Computed values

formula; space group; method; volume scaling exponent of the magnetic moment; bulk modulus (K) [GPa]
As₃Co₄S₅; No. 146; r²SCAN; 2.55; 132
Sc8Te3; C2/m; r²SCAN; 1.73; 70.1
BaMoO3; C2221; r2SCAN+U; 1.67; 96.0
Fe₈Ge; No. 139; r²SCAN; 0.70; 150
FeRuSiV; No. 216; r²SCAN; 3.09; 226
Ba6CaMg; I4/mmm; r²SCAN; 0.12; 9.6
ordered W₀.₅Mo₀.₅Cr; No. 123; r²SCAN; 14.3; 264
Sr10Pd; C2/m; r²SCAN; 1.60; 12.8